[DFT (r2SCAN)] titanium diselenide, Zr-for-Ti substitution (Zr_Ti) in a sheet, 1 in 12: mean density of states in a window of roughly ±0.4 eV centred on EF = 0.191 states/eV per atom
[DFT (LDA)] rhombohedral aluminum gallium nitride (AlGaN2) (R-3m, No. 166), neutral Ga monovacancy (V_Ga), 28-atom cell, from the pure elements (remark: doubtful: it includes the strain energy of another functional's geometry): ΔEf = 4.74 eV